| Formula | Case | Theory | Remark | Ti 2p3/2 core-level binding energy (CLBE, Fermi-level reference, aligned to one measured peak) [eV] |
|---|---|---|---|---|
| clean TiN(100) surface | surface Ti atom (bonded to 5 N, and to C of the adsorbate; 0.1 Å above the adsorbate-free surface's top heavy atom; one of 2 alike) beside intact adsorbed C2H2, surface coverage 0.86 nm⁻² | RPBE ΔSCF on r2SCAN+rVV10 geometries | its lab check passed, but had no case like this; its calibration, in a metal, may not carry over | 454.95 |